Formula	Symmetry	Case	Theory	Remark	Result
ThSi	P63/mmc, No. 194	neutral Th monovacancy, in the silicon-rich limit, using a cell of 32 atoms	PBEsol	-	formation energy 4.79 eV
Si2GeN4	P21/m, No. 11	neutral Ge self-interstitial, 28-atom supercell, elemental reference states	PBEsol	-	formation energy 5.13 eV
Na3Pb2	C2/m	(110) surface, 15.2 Å film	PBEsol	doubtful	electronic DOS in a window of about ±0.2 eV centered on the Fermi energy 0.496 states/eV per atom
Al6As2PSb3	Cm, No. 8	-	PBE	-	atomic volume 26.2 Å³ per atom
VSi2	-	(0001) thin film, ≈10 Å thick, V → Nb substitution at the outermost V sites	LDA	doubtful	calculated energy gap 0.00 eV
ZrNb3C4	R-3m, No. 166	neutral Nb monovacancy (site 2 of 2), 32-atom supercell, elemental reference states	r2SCAN	-	formation energy 5.02 eV
W5Mo	Cmmm	(010) surface, 8.9 Å film	PBEsol	-	E_surf 3.49 J m⁻²
Sb2Se2Te	-	neutral Te-on-Sb antisite defect (next to 3 Se and 3 Te) in a sheet, 35-atom supercell	PBE	-	calculated largest gap near EF 0.630 eV; calculated ε(lowest unoccupied) − ε(highest occupied) 0.000 eV
RuNiAl2	P4/mmm, No. 123	-	PBEsol	-	electronic DOS in a window of about ±0.2 eV centered on the Fermi energy 0.350 states/eV per atom; average electron speed at the Fermi level 5.341 10⁵ m/s; VRH shear modulus G 108.7 GPa; aggregate Young's modulus Y (VRH) 274.4 GPa; c11 303.5 GPa; c12 140.5 GPa
Zn2SSe	R3m, No. 160	neutral Se monovacancy, 28-atom supercell, elemental reference states	PET-OMAD-S (machine-learned potential)	-	formation energy 3.05 eV
Ge2N2O	Cmc21, No. 36	(010)-oriented surface, 11.7 Å thick film	PBE+D3	-	ionization potential 6.62 eV
SnSiO4	I-4, No. 82	(100)-oriented surface, 5.3 Å thick film	r²SCAN+D3(BJ)	doubtful: it includes the strain energy of another functional's geometry	E_surf 0.70 J m⁻²